Calculated properties

## KVCl6 (space group F-43m, No. 216)
SCAN results
remark: doubtful: it includes the strain energy of another functional's geometry
ΔEf: -1.5 eV/atom

## InGaAlAs3 (space group Cm, No. 8)
B1WC results
computed band gap: 1.3 eV

## Na2HgSiSe4 (space group I-42m, No. 121)
DFT-HSE06 results
computed band gap: 1.6 eV

## WPt2Se4Te2 (space group C2/m, No. 12)
r2SCAN+rVV10 results
density of electronic states g(E) within roughly 0.2 eV on either side of the Fermi level: 0.741 states/eV per atom
arithmetic mean of the Voigt and Reuss shear moduli: 20.41 GPa
Young's modulus (Voigt–Reuss–Hill average): 53.21 GPa
ν_VRH: 0.303

## Al2B2P3Sb (space group R3m, No. 160)
DFT-HSE06 results
electron effective mass m*: 0.36 m_e

## WVRh6 (space group P-6m2, No. 187)
optB88-vdW results
remark: doubtful: it includes the strain energy of another functional's geometry
ΔEf: -0.3 eV/atom

## barium hexafluoropalladate (space group Fm-3m, No. 225)
DFT-PBEsol results
remark: without LO-TO splitting
top zone-centre optical mode: 592 cm^-1

## Pb2CrO4 (space group I4/mmm), on the lattice of Ba2CrO4
PBEsol+SOC results
density of electronic states g(E) within roughly 0.2 eV on either side of the Fermi level: 0.425 states/eV per atom
largest on-site spin moment: 1.947 μB
maximum absolute site-resolved orbital moment m_orb: 0.005 μB

## MoPt2S6 (space group C2/m, No. 12)
rVV10 results
remark: without LO-TO splitting
top zone-centre optical mode: 324 cm^-1

## AgCuCo2O4 (space group P-6m2, No. 187)
HSE03 results
computed minimum direct band gap: 2.865 eV

## ordered NiAl0.75In1.25 (space group P-43m, No. 215)
HISS results
highest Γ-point phonon frequency of the simulation cell: 250.1 cm^-1
enthalpy of mixing ΔH_mix from the Fm-3m end members NiIn2 and NiAl2: 57.97 meV atom⁻¹

## FrGaO2 (space group I-42d, No. 122)
DFT-HSE06 results
elastic constant C13: 58.84 GPa
elastic constant C33: 85.49 GPa
elastic constant C44: 39.48 GPa
ν_VRH: 0.312
longitudinal wave velocity of the polycrystalline aggregate: 3.956 km/s
vt (polycrystal): 2.069 km/s

## AgSnSb (space group F-43m, No. 216)
DFT-PBEsol results
volume: 25 Å³/atom

## CaAg2S2 (space group I4/mmm, No. 139)
DFT-PBEsol results
volume: 19 Å³/atom

## Pb2Sn2S3Se (space group Cm, No. 8)
DFT-r2SCAN results
lattice parameter a: 13.94 Å
lattice constant b: 4.192 Å
c-axis length: 7.466 Å
density ρ: 6.413 g/cc
mean NN distance: 2.800 Å
conventional unit cell angle β: 101.0 °

## Cs2LiAlCl6 (space group Fm-3m)
PET-OMAD-S+D3(BJ) (machine-learned potential) results
lowest optical phonon frequency at Γ (imaginary shown as negative): 64.43 cm^-1